[HSE06 hybrid DFT] sinoite (Si2N2O), Cu replacing Si (Cu_Si), charge -2, spin 1/2, about C1 symmetry, nucleus: Cu with 1 O at 1.85 Å and 3 N at 1.89 to 2.02 Å, part of the defect and with the most spin (remark: not checked against measurements): quadrupole coupling eQVzz/h of ⁶³Cu = 104 MHz, field-gradient asymmetry η = 0.75
[HSE06 hybrid DFT] Si, Zn–Cu defect pair (Zn_Si–Cu_i), charge +1, spin 1, about C3v symmetry, nucleus: Cu with 1 Zn at 2.34 Å and 6 Si at 2.55 to 2.58 Å, part of the defect, 2.58 Å from the atom with the most spin (remark: not checked against measurements; the ground state is unsure; probably depends on the cell's size): quadrupole coupling eQVzz/h of ⁶³Cu = 0.65 MHz
[PBEsol on HSE06 geometries] ordered Hf0.5Zr0.5O2 (Pc, no. 7), Cu replacing Hf (Cu_Hf), polar orthorhombic phase, Hf and Zr in alternate (001) planes, charge -2, spin 1/2, about C1 symmetry, nucleus: Cu with 5 O at 1.99 to 2.21 Å, part of the defect and with the most spin (remark: not checked against measurements): quadrupole coupling eQVzz/h of ⁶³Cu = 92.2 MHz
[r2SCAN on HSE06 geometries] monoclinic ZrO2 (P21/c), Cu on Zr's site, charge +2, spin 3/2, about C1 symmetry, nucleus: Cu with 4 O at 1.80 to 1.84 Å, part of the defect, 1.84 Å from the atom with the most spin (remark: not checked against measurements; a lower, rearranged state exists; the ground state is unsure): quadrupole coupling eQVzz/h of ⁶³Cu = 75.1 MHz
[r2SCAN on HSE06 geometries] ZnO, Cu–vacancy defect pair (Cu_Zn–V_Zn), charge -1, spin 1, about Cs symmetry, nucleus: Cu with 4 O at 1.82 to 1.93 Å, part of the defect and with the most spin (remark: not checked against measurements; rough, as it's sensitive to the k-mesh): quadrupole coupling eQVzz/h of ⁶³Cu = 25.7 MHz
[HSE06 hybrid DFT] 4H-SiC, Cu replacing Si (Cu_Si), 4H polytype, charge -2, spin 1/2, on the hexagonal site of Si, about Cs symmetry, nucleus: Cu with 4 C at 2.01 to 2.05 Å, part of the defect and with the most spin (remark: not checked against measurements): quadrupole coupling eQVzz/h of ⁶³Cu = 90.1 MHz, field-gradient asymmetry η = 0.49
[PBEsol on HSE06 geometries] monoclinic HfO2, Cu replacing Hf (Cu_Hf), charge -1, spin 1, about C1 symmetry, nucleus: Cu with 6 O at 1.92 to 2.31 Å, part of the defect and with the most spin (remark: not checked against measurements; the ground state is unsure): quadrupole coupling eQVzz/h of ⁶³Cu = -5.03 MHz
[r2SCAN on HSE06 geometries] c-In2O3, Cu replacing In (Cu_In), charge -1, spin 1/2, on the In site with 6 O at a mean 2.19 Å, about C2 symmetry, nucleus: Cu with 4 O at 1.99 to 2.17 Å, part of the defect and with the most spin (remark: not checked against measurements): quadrupole coupling eQVzz/h of ⁶³Cu = 91.5 MHz